| Formula | Functional | Remark | Barrier height from the adsorbed reactant to the transition state [eV] | ETS relative to the gas-phase reactant [eV] |
|---|---|---|---|---|
| elementary step SiCl₂I₂* + * → SiClI₂* + Cl* on TaSi₂(101̄2) with Si termination | optB88-vdW//rev-vdW-DF2 | the same calculation in rev-vdW-DF2 missed its lab check | 0.34 | -0.31 |